Computed values

We ran PBEsol on HSE06 geometries on C on O's site next to Ga on Si's site in α-quartz SiO2 (P3221) (charge 0, spin 1/2, about C1 symmetry, nucleus: O with 2 Si at 1.60 to 1.61 Å, 2.86 Å from the atom with the most spin) and found that its isotropic ¹⁷O hyperfine constant A_iso is -11.0 MHz, its oxygen-17 anisotropic hyperfine constant b, defined by A∥ = a + 2b is -2.46 MHz, its ¹⁷O C_Q is -5.14 MHz and its N↑ − N↓ in the atom's Voronoi cell is 0.018 electrons.

When the complex formed by a Mg atom occupying a Hf lattice site and H in an interstitial position in baddeleyite-type hafnium oxide (charge 0, spin 1/2, about C1 symmetry, nucleus: O with 2 Hf at 2.06 to 2.10 Å and 1 O at 2.34 Å, with the most spin) is calculated with HSE06 hybrid DFT (remark: this charge is never the stable one), the isotropic ¹⁷O hyperfine constant A_iso is -45.6 MHz, the oxygen-17 anisotropic hyperfine constant b, defined by A∥ = a + 2b is -109 MHz, the ¹⁷O C_Q is -12.5 MHz, the quadrupolar asymmetry parameter η_Q is 0.29, the N↑ − N↓ in the atom's Voronoi cell is 0.705 electrons and the integrated s spin density inside the atomic PAW sphere is 0.011 electrons.

When a Zn atom occupying an Al lattice site in corundum (alumina) (charge 0, spin 1/2, about C1 symmetry, nucleus: O with 3 Al at 1.83 to 1.94 Å and 1 Zn at 2.12 Å, 2.6 Å from the atom with the most spin) is calculated with HSE06 hybrid DFT, the isotropic ¹⁷O hyperfine constant A_iso is -0.66 MHz, the oxygen-17 anisotropic hyperfine constant b, defined by A∥ = a + 2b is -6.78 MHz, the ¹⁷O C_Q is 1.77 MHz, the quadrupolar asymmetry parameter η_Q is 0.80, the N↑ − N↓ in the atom's Voronoi cell is 0.037 electrons and the site-projected net spin of p character (PAW sphere) is 0.033 electrons.

When the complex formed by an O vacancy and H in an interstitial position in hexagonal germanium dioxide (charge 0, spin 1/2, about C1 symmetry, nucleus: O with 2 Ge at 1.72 to 1.81 Å, 1.81 Å from the atom with the most spin) is calculated with DD-PBE0 on HSE06 geometries (remark: this charge is never the stable one), the isotropic ¹⁷O hyperfine constant A_iso is -39.2 MHz, the oxygen-17 anisotropic hyperfine constant b, defined by A∥ = a + 2b is -11.5 MHz, the ¹⁷O C_Q is -7.00 MHz and the N↑ − N↓ in the atom's Voronoi cell is 0.065 electrons.

We ran r²SCAN on HSE06 geometries on a vacancy of O next to a vacancy of Zr in monoclinic ZrO2 (P21/c) (charge -3, spin 1/2, on the O site with 3 Zr at a mean 2.09 Å, about C1 symmetry, nucleus: O with 4 Zr at 2.16 to 2.28 Å, 2.25 Å from the atom with the most spin) (remark: in a test radical the isotropic part was over 25% off the all-electron value) and found that its isotropic ¹⁷O hyperfine constant A_iso is -9.13 MHz and its oxygen-17 anisotropic hyperfine constant b, defined by A∥ = a + 2b is -1.74 MHz.

When a Mg vacancy in magnesium oxide (charge +2, spin 2, about D4h symmetry, nucleus: O with 6 Mg at 2.06 to 2.14 Å, 2.95 Å from the atom with the most spin, mean of 8 alike) is calculated with HSE06 hybrid DFT (remark: HSE06, which gave the structure, may spread the hole too far), the isotropic ¹⁷O hyperfine constant A_iso is -0.39 MHz, the oxygen-17 anisotropic hyperfine constant b, defined by A∥ = a + 2b is -1.27 MHz, the ¹⁷O C_Q is -0.68 MHz, the quadrupolar asymmetry parameter η_Q is 0.58, the N↑ − N↓ in the atom's Voronoi cell is 0.027 electrons and the site-projected net spin of p character (PAW sphere) is 0.025 electrons.

We ran r²SCAN on HSE06 geometries on the complex formed by a W atom occupying an In lattice site and a Zn vacancy in IGZO (P2/m) (Ga and Zn ordered in rows, charge +2, spin 1/2, on the In site with 6 O at a mean 2.19 Å, about C1 symmetry, nucleus: O with 1 Ga at 1.87 Å and 1 Zn at 2.00 Å, with the most spin) (remark: not fully relaxed; in a test radical the isotropic part was over 25% off the all-electron value) and found that its isotropic ¹⁷O hyperfine constant A_iso is -94.8 MHz and its oxygen-17 anisotropic hyperfine constant b, defined by A∥ = a + 2b is -119 MHz.

We ran DD-PBE0 on HSE06 geometries on a vacancy of Ti in anatase TiO2 (I41/amd) (charge 0, spin 1, about C1 symmetry, nucleus: O with 3 Ti at 1.87 to 2.15 Å, 3.53 Å from the atom with the most spin) (remark: the state is in doubt) and found that its isotropic ¹⁷O hyperfine constant A_iso is -1.36 MHz, its oxygen-17 anisotropic hyperfine constant b, defined by A∥ = a + 2b is -1.30 MHz, its ¹⁷O C_Q is -2.33 MHz and its N↑ − N↓ in the atom's Voronoi cell is 0.013 electrons.